{"compound": "tetragonal TiCo2Al5", "space_group": "I4/mmm, no. 139", "method": "GGA-PBEsol", "electronic density of states near the Fermi level (within about 0.2 eV) [states/eV per atom]": 0.518, "VRH shear modulus G [GPa]": 95.89, "VRH-averaged elastic modulus E [GPa]": 233.0, "elastic stiffness constant C11 [GPa]": 252.6, "elastic stiffness constant C12 [GPa]": 75.82, "elastic stiffness constant C13 [GPa]": 89.57}
{"compound": "tetragonal Cu2Ge", "space_group": "P4/nmm, no. 129", "method": "r²SCAN+rVV10", "theoretical energy band gap [eV]": 0.00}
{"compound": "triclinic C4H8N10S8", "space_group": "P-1, no. 2", "method": "r²SCAN+D3(BJ)", "heat of formation [eV per atom]": 0.17}
{"compound": "epsilon-nickel nitride", "system": "-1% [11-20] uniaxial strain", "method": "r²SCAN", "V/N [Å³/atom]": 9.6}
{"compound": "tetragonal Zr4PtCu", "space_group": "I422, no. 97", "method": "r²SCAN", "electronic density of states near the Fermi level (within about 0.2 eV) [states/eV per atom]": 0.981}
{"compound": "trigonal Ta4W2Mo3", "space_group": "P-3m1, no. 164", "method": "PET-OMAD-S (machine-learned potential)", "VRH shear modulus G [GPa]": 76.11, "VRH-averaged elastic modulus E [GPa]": 205.5, "elastic stiffness constant C11 [GPa]": 325.8, "elastic stiffness constant C12 [GPa]": 178.4, "elastic stiffness constant C13 [GPa]": 183.4, "elastic stiffness constant C33 [GPa]": 317.9}
{"compound": "C12H10CuN12", "space_group": "P-1", "system": "+1.5% biaxial strain in the (001) plane", "method": "rVV10", "remark": "doubtful", "mh* (harmonic average over directions) [m₀]": 3.601}
{"compound": "tetragonal Sr2Zn4GeSi3", "space_group": "P-4m2, no. 115", "system": "+2% (001) biaxial strain", "method": "WC", "V/N [Å³/atom]": 19.7}
{"compound": "trigonal Hf5S2Se6Te2", "space_group": "P3m1, no. 156", "system": "(0001) plane strained biaxially by +2.4%, remaining dimensions unchanged", "method": "rev-vdW-DF2", "theoretical energy band gap [eV]": 0.00}
{"compound": "Pd2NiIn", "space_group": "P4/mmm", "system": "on the lattice of Pd2AuIn", "method": "WC", "theoretical energy band gap [eV]": 0.00}
{"compound": "trigonal SrIrGaO6", "space_group": "P312, no. 149", "method": "PET-OMat-S (machine-learned potential)", "VRH shear modulus G [GPa]": 36.65, "VRH-averaged elastic modulus E [GPa]": 96.31, "elastic stiffness constant C11 [GPa]": 175.9, "elastic stiffness constant C12 [GPa]": 93.04, "elastic stiffness constant C13 [GPa]": 49.61, "elastic stiffness constant C33 [GPa]": 97.10}
{"compound": "orthorhombic Mg4SSe2Te", "space_group": "Aem2, no. 39", "method": "BLYP", "remark": "doubtful", "mh* (harmonic average over directions) [m₀]": 0.736}
{"compound": "orthorhombic FeCdSi5", "space_group": "Ama2, no. 40", "method": "r²SCAN", "electronic density of states near the Fermi level (within about 0.4 eV) [states/eV per atom]": 0.457}
{"compound": "orthorhombic Zr2HfRh3", "space_group": "Immm, no. 71", "method": "BEEF-vdW", "electronic density of states near the Fermi level (within about 0.2 eV) [states/eV per atom]": 0.490}
{"compound": "Sr4In2Zn6Sn3Ge5", "space_group": "Fmm2", "system": "+0.75% biaxial strain in the (001) plane", "method": "r²SCAN", "electronic density of states near the Fermi level (within about 0.4 eV) [states/eV per atom]": 0.186, "strain-induced change in total energy [meV/atom]": 0.990, "average in-plane stress (tensile positive) [GPa]": 0.868}
{"compound": "monoclinic FePd2Ni", "space_group": "P2/m, no. 10", "system": "pressurized to 4 GPa", "method": "vdW-DF-C09", "electronic density of states near the Fermi level (within about 0.2 eV) [states/eV per atom]": 0.977, "Fermi velocity averaged over the Fermi surface [10⁵ m/s]": 2.994, "spin polarization near EF [%]": -70.23, "largest local spin magnetic moment μ_spin [Bohr magnetons]": 2.961}